Computed values

compound	space group	system	functional	theoretical band gap [eV]	expt.
O3 S1 Si2	P1, no. 1	P1 order with 42% unlike pairs	PBEsol	4.29	-
B1 Co1	I41/amd, no. 141	+1% biaxial strain in the (001) plane, other dimensions held	HSE06	0.00	unstrained B1 Co1 (Pnma): band gap 0 eV (a metal, no gap)
Ge2 Pd1 Ru1 Si2	R-3m, no. 166	on the lattice of RuNiGe2Si2	r²SCAN	0.00	-
Au2 In2 Sn3	I4/mmm, no. 139	-	HSE06	0.00	-